Calculated properties

[r²SCAN+rVV10] N/Cu(111) with 1.5 N atoms nm⁻² adsorbed on the originally clean surface, 0.66 nm² surface cell (remark: from a provisional projection): initial-state average ICOHP of the back bonds to Cu left unbroken, for surface Cu that gains 1 added N neighbors = -0.86 eV, mean ICOHP per intact Cu–Cu back bond in the modified surface, surface Cu carrying 1 added N = -0.71 eV